Calculated properties

* rhombohedral dibismuth triselenide (#166), N_i center, with the pure elements as reservoirs: r2SCAN+rVV10 with HSE06 band edges (remark: a lower state may be missing; not checked against measurements) ΔHf (EF = E_VBM + Eg/2) 2.87 eV, most stable charge state with the Fermi level at midgap -1 e
* one Si atom on free-standing graphene with a six-atom hole (one ring): RPBE-D3(0) on r2SCAN+rVV10 geometries (remark: r2SCAN+rVV10 missed the one such barrier measured; the top is no saddle, but the path's highest minimum; partly strain, at r2SCAN+rVV10's lattice constant) ΔE from the free atom to the saddle point for through-sheet diffusion -6.93 eV, saddle-point energy for passage through the sheet, relative to the pristine-sheet adatom -6.50 eV
* cubic zirconium(III) nitride (#225), interstitial vanadium diffusion: RPBE on r2SCAN geometries (remark: not checked against measurements) Em (3D) 0.68 eV, solution energy at the highest saddle point, relative to bulk V 8.18 eV
* amorphous-phase GeSe, reaction Ge-Se + HF → Ge-F + H-Se of one molecule with one Ge-Se bond, at one 2.37 Å bond picked for a low transition state, with the attacked Ge bonded to 2 Se and 2 Ge, and the leaving Se to 2 Ge at an angle of 113° to the bond: PBE0-D3(BJ) on r2SCAN+rVV10 geometries (remark: a learned potential made the glass; the highest of 2 saddles; the attacked bond doesn't fully break) calculated HOMO–LUMO gap of the transition-state cell at Γ 2.00 eV
* cubic carbon (#227), O_C-Be_C complex, net spin 0 μB at charge 0 and 1 μB at charge -1: DD-r2SCAN (remark: such values missed their lab check) relaxation energy in charge state 0, from the equilibrium geometry of charge state -1 0.71 eV, Huang–Rhys factor on the q = 0 potential energy surface, starting from the q = -1 structure 11, effective phonon energy at charge 0, 0/-1 configuration coordinate 67 meV, relaxation energy in charge state -1, from the equilibrium geometry of charge state 0 1.43 eV, Huang–Rhys factor on the q = -1 potential energy surface, starting from the q = 0 structure 17, effective phonon energy at charge -1, 0/-1 configuration coordinate 84 meV
* amorphous In-Ga-Zn oxide (In:Ga:Zn = 1:1:4), O atom (bonded to 2 Ga and 1 Zn; 2.81 Å from the defect) at an O vacancy holding one H (charge +1; as H on metal; the missing O was bonded to 1 Ga and 2 Zn; nearest metals Ga at 1.8 Å, Zn at 2.1 Å, Zn at 2.8 Å, Zn at 3.2 Å and Zn at 3.3 Å): HSE06 on r2SCAN geometries (remark: such values missed their lab check; a learned potential made the glass) ¹⁷O NMR quadrupolar coupling parameter C_Q 4.49 MHz
* reaction Ir(MeCp)(chd)* → Ir(MeCp)* + chd* on Ir(211) precovered with 7.7 NH per nm², 1.82 nm² cell, chd: 1,3-cyclohexadiene: r2SCAN+rVV10//rev-vdW-DF2 (remark: the same calculation in rev-vdW-DF2 missed its lab check on clean surfaces' barriers; an adsorbate's ring lies on the surface, and has nearly left its metal; the barrier may be far too high, as the path may not begin at the reactant's lowest pose; a lower path may have been missed; DFT didn't follow the whole path) activation energy from the adsorbed reactant 2.16 eV
* Al2SbAs (P-4m2), H on As's site, an ordered alloy, with the pure elements as reservoirs: HSE06 (remark: a lower state may be missing; not checked against measurements) E_f(q = +2, EF = E_VBM) 2.58 eV
* quartz-type germanium(IV) oxide, Mg_Ge center, charge +1, spin 3/2, about C2 symmetry, nucleus: O with 1 Ge at 1.75 Å and 1 Mg at 1.90 Å, 3.06 Å from the atom with the most spin, mean of 2 alike: HSE06 (remark: a lower, rearranged state exists; the ground state is unsure) smallest-magnitude principal value of the ¹⁷O hyperfine tensor 14.2 MHz, ¹⁷O principal hyperfine coupling constant (middle by magnitude) 14.6 MHz, oxygen-17 hyperfine interaction tensor eigenvalue farthest from zero -60.5 MHz, core contribution to the ¹⁷O Fermi contact term 21.8 MHz
* zinc-blende ZnSe, Ge_Se center: DD-RSH-CAM (2+/4+) level relative to the valence band maximum 0.45 eV, (2+/4+) level's depth below the conduction band minimum 2.63 eV
* Be-substituted wurtzite ZnO (8.33% cation-site substitution), (0001) film at -1% biaxial strain, one quasi-random Zn44Be4O48 cell, uniform polarization reversal through the layered hexagonal structure: HSE06 on r2SCAN+rVV10 geometries calculated bandgap (at the transition state) 3.0 eV
* aqueous H2F3⁻ cleavage of the Si-O bond of Si(OH)2-O in a Si(OH)2O(SiH2O)4 ring cluster for SiO2, 3 further explicit waters, etchant at 1 mol/L, associative path: ωB97M-V/C-PCM//B3LYP-D4 (remark: this method missed its lab check; the change with temperature is unreliable) log10(k_Eyring/s⁻¹) per bond at 80 °C with 1 mol/L etchant 4.5
* zinc-blende gallium monoarsenide, Vac_As-Se_As complex, net spin 0 μB at charge 0 and 1 μB at charge -1: DD-r2SCAN (remark: one charge is never the lowest (negative U); the same atoms are lower as another defect; it has rearranged away from the named sites) mass-weighted displacement ΔQ between charge states 0 and -1 17.82 amu^½ Å, peak atomic displacement for the 0/-1 charge-state pair 1.82 Å
* hydroxylated bixbyite Y2O3(111) surface with 3.1 bridging OH/nm², band of the rock of CH3 bonded to Si (the 3rd highest in wavenumber of 3 such; one mode per cell) at the reacting site after the step O-H* + SiMe3(NMe2) → O-SiMe3* + HNMe2, 1.9 nm² cell: r2SCAN+rVV10 (remark: not checked against measurements; the product may have lower forms) out-of-plane IR intensity per cell 0.0 km/mol
* ZnTe (F-43m), vacancy of Zn next to interstitial H, charge -1, C3v symmetry, local vibrational mode: the highest of 2, mainly a stretch of Te-H: r2SCAN fraction of the mode's kinetic energy localized on the defect's H atom 0.99, displacement angle θ relative to ⟨111⟩ (defect H) 0 °
* amorphous InGaZnO4 generated with a cooling rate of 3 K/ps, O atom (bonded to 2 In, 1 Ga and 1 Zn; to 2 In and 1 Ga without the defect; 2.47 Å from the defect) at interstitial H (charge -1; as a hydroxyl; nearest metals Ga at 2.4 Å, Zn at 2.4 Å, In at 2.5 Å, In at 2.8 Å and Ga at 3.3 Å): HSE06 on r2SCAN geometries (remark: such values missed their lab check; a learned potential made the glass; it may ionize in a larger cell; metals trap two of the electrons, and in HSE06 such forms are almost never as stable as charge +1; includes a lasting rearrangement of the glass) ¹⁷O NMR quadrupolar coupling parameter C_Q 1.73 MHz
* amorphous GaZnO_x (Ga/Zn = 1/1), O atom (bonded to 1 Ga and 3 Zn at 1.85 to 2.16 Å), defect-free, quenched sample 8: HSE06 on r2SCAN geometries (remark: such values missed their lab check; a learned potential made the glass) ¹⁷O NMR quadrupolar coupling parameter C_Q 2.88 MHz
* thermal (plasma-free) ALD of Mo on Mo(111), Mo(CO)6 + H2 chemistry, doses: 10 Pa for 2 s then 100 Pa for 10 s, with 5 s purges: a mean-field microkinetic model on RPBE//rev-vdW-DF2 (worse than guessing on published processes) (remark: this model missed its lab check; the model has no sink for the precursor's carbon, so any that stays limits growth; saturation is unsure, as dense layers rebuild the surface; unlimited, CVD-like growth from an endless supply of gas, with solid C favoured) net growth per cycle (GPC) of Mo at 300 °C 21 atoms/nm²
* monoclinic zirconium(IV) oxide, Ta_Zr-La_Zr complex, charge -1, spin 1/2, about C1 symmetry, nucleus: Ta with 7 O at 1.99 to 2.25 Å, part of the defect and with the most spin: DD-PBE0 on HSE06 geometries (remark: transition-metal guests' couplings missed their lab check; much of the isotropic part may be the PAW potential's error; the PAW potential made test molecules' isotropic parts too large; the orbital term is left out, and may be large; the isotropic part lacks core polarization) isotropic hyperfine coupling constant of ¹⁸¹Ta -494 MHz
* H added to a regular As-As bond near the interface of Al2O3 on the As-terminated (001) face of In0.5Ga0.5As, 1.2 Å into the In0.5Ga0.5As from interface 2, the lower As-terminated (001) face of In0.5Ga0.5As against Al2O3: HISS (remark: one site in one model; includes a wider rearrangement of the stack; the passivant doesn't stay bonded at the defect; not checked against measurements) energy gain on capture of a free H atom (positive if bound) without change of the charge state +1 3.26 eV
* metal-ferroelectric-metal stack of (111)-oriented Pca2_1 Hf0.5Zr0.5O2 and Pt(111) electrodes at zero bias, 6 cation planes thick, ordered alloy, fcc Pt strained to fit the film, abrupt single-domain model, polarization counted from cubic fluorite, with W in place of all the outermost cations and 1 O added for each outermost cation at its top interface, polarized toward the top interface: r2SCAN+rVV10 (remark: not checked against measurements; an electrode reconstructed; the film became distorted at an interface) P⊥(mid-film)/P⊥(bulk) 74 %
* an antiparallel bilayer of CdI2 in AbC CbA stacking, sites lettered from the bottom, anions in capitals: optB86b-vdW (remark: not checked against measurements; sensitive to the choice of valence shells) total energy relative to the AbC AcB stacking 81.47 meV per unit cell, interlayer gap Δz between the interfacial atomic planes 4.137 Å
* cubic BN (F-43m) with Si on 3.12% of the N sites (2.7×10²¹ cm⁻³), periodic array of neutral dopants, at the undoped r2SCAN lattice, site symmetry 3m, no spin-orbit coupling: r2SCAN (remark: not checked against measurements; another form is close in energy, and other methods may prefer it) shift on doping of the fourth-lowest level into which the valence band edge splits (majority spin) 1.625 eV, spectral weight of the fourth-lowest level into which the valence band edge splits (majority spin) 16 %
* rutile titanium(IV) oxide (#136), F_O-Al_Ti complex, charge -1, spin 1/2, about C1 symmetry, nucleus: Ti with 6 O at 1.98 to 2.04 Å, with the most spin: PBEsol on HSE06 geometries (remark: hardly checked against measurements for such a metal; the orbital term is left out, and may be large) dipolar hyperfine constant T for ⁴⁷Ti (A∥ = a_iso + 2T) 6.43 MHz
* solid Sc(hfac)3, molecular crystal, space group P-3, 6 formula units per primitive cell, hypothetical packing copied from the Mo analogue: r2SCAN+rVV10//rev-vdW-DF2 (remark: the same calculation in rev-vdW-DF2 missed its lab check on differences between like compounds; melting and decomposition are ignored; a very soft mode may overstate the entropy and pressure) base-10 logarithm of the vapor pressure in Pa at 100 °C 0.6
* Ge–O bond cleavage in Ge(OH)3-OSiH3, a cluster model of oxidized SiGe, via acidic hydrolysis with H3O⁺ in aqueous solution, 2 further explicit waters, etchant at 1 mol/L, associative path: r2SCAN-D4/SMD//B3LYP-D4 (remark: this method missed its lab check; probably too high, as the hydronium must stay beside the bond) reactant-complex free energy at 25 °C, referenced to the free reactants 20.5 kJ mol⁻¹, relative free energy ΔG of the adduct IM1 at 25 °C (separated reactants taken as zero) 34.4 kJ mol⁻¹, relative free energy of the second transition structure (H transfer) at 25 °C, with the sum of the isolated reactants set to zero 50.3 kJ mol⁻¹, Gibbs energy ΔG of the 2nd intermediate (addition complex) relative to the infinitely separated reactants at 25 °C 40.8 kJ mol⁻¹, free energy of the third transition state (Ge-O bond breaking with hydrogen transfer) with respect to the isolated reactants at 25 °C 47.0 kJ mol⁻¹, Gibbs free energy change from the separated reactants to the product complex at 25 °C 34.6 kJ mol⁻¹
* aminated monoclinic HfO2(001), with 3.8 bridging NH2 and 3.8 bridging OH per nm², band of the bend of NH bonded to two Hf and Mo (the lower in wavenumber of 2 such; one mode per cell) at the reacting site after the step N-H* + MoO2Cl2 → N-MoO2Cl* + HCl, 1.1 nm² cell: rev-vdW-DF2 (remark: such values missed their lab check in r2SCAN+rVV10; the product may have lower forms) harmonic frequency ω 694 cm-1
* ferroelectric LiNbO3 (R3c), interstitial F: r2SCAN (remark: the spin is unsure; a lower state may be missing; the guest may have taken a host atom's site) unpaired electron number in the q = +3 state 0.0, unpaired electron number in the q = +2 state 1, unpaired electron number in the q = +1 state 0.0
* the first intermediate in the aqueous cleavage of the Sc-O bond of ScCl2(H2O)-OSc(OH)2(H2O) (a cluster model of Sc2O3) by HF2⁻, 3 further explicit waters, etchant at 1 mol/L, a path on which the metal first binds the new group; at this point: with the bond whole and a new group other than water on the metal: B3LYP-D4/C-PCM d(Sc–O) for the bond to the leaving group 2.091 Å, length of the new Sc-F bond 1.935 Å, angle of the new bond relative to the bond to the leaving group 93 °
* Si–O bond scission in Si(OH)F2-OSiH3, a molecular model of SiO2, via acidic hydrolysis with H3O⁺ in water, 4 further explicit waters, etchant at 1 mol/L, associative path: ωB97M-V/SMD//B3LYP-D4 (remark: this method missed its lab check; probably too high, as the hydronium must stay beside the bond) reactant-complex free energy at 25 °C, referenced to the free reactants 22.4 kJ mol⁻¹, first transition-state free energy referenced to the reactants at infinite separation (silicon–oxygen bond formation, 25 °C) 50.7 kJ mol⁻¹, relative free energy ΔG of the adduct IM1 at 25 °C (separated reactants taken as zero) 37.5 kJ mol⁻¹, Gibbs energy ΔG of the 2nd intermediate (addition complex) relative to the infinitely separated reactants at 25 °C 52.0 kJ mol⁻¹, ΔG(INT3, adduct) vs. separated reactants at 25 °C 54.1 kJ mol⁻¹, free energy of the Si–O bond-breaking transition state TS4 relative to the isolated reactants at 25 °C 61.5 kJ mol⁻¹
* amorphous In-Ga oxide (In:Ga = 2:1), Ga atom (with a share of the trapped electrons; neighbours O at 1.82, 1.86, 1.92 and 1.94 Å; nearest metal In at 3.01 Å; 1.99 Å from the defect) at an O vacancy (charge 0; the missing O was bonded to 1 In and 2 Ga; nearest metals Ga at 1.7 Å, Ga at 2.0 Å, In at 2.4 Å, In at 2.9 Å and Ga at 3.7 Å): r2SCAN (remark: a learned potential made the glass; it may ionize in a larger cell) increase in s-electron count within the atomic sphere relative to the same atom without the defect 0.05
* single Cr adatom on the Cu(110) surface: transition-state theory on r2SCAN+rVV10 (remark: this method missed its lab check on barriers) single-path hopping rate in the most favourable direction at 25 °C 3.2e+09 s⁻¹, single-path hopping rate in the most favourable direction at 100 °C 1.2e+10 s⁻¹, single-path hopping rate in the most favourable direction at 250 °C 5.1e+10 s⁻¹